First-principles data

Compound & Space group & System & Functional & Remark & Ballistic conductance per unit width G/W [G₀/nm] & Area-specific ballistic conductance G$_{bal}$/A [×10¹⁵ S/m²] & Sharvin conductance per unit area relative to the bulk value & Relative conductivity σ/σ$_{bulk}$ (constant-τ approximation, same τ for both) & Ballistic conductance relative to the clean film along the same crystal direction \\
\hline
niobium arsenide (NbAs) & I4$_{1}$md & unsupported 1.18-nm-thick nanosheet with (001) faces, made, 8 atomic planes, different top and bottom terminations (top: Nb), ordered array of 8.3 N adatoms per nm² on the upper surface, at 300 K, current flow in the poorer-conducting in-plane ⟨100⟩ direction & PBEsol on rescaled r2SCAN geometries & not checked against measurements & 5.25 & 0.348 & 6.41 & 4.41 & 0.952 \\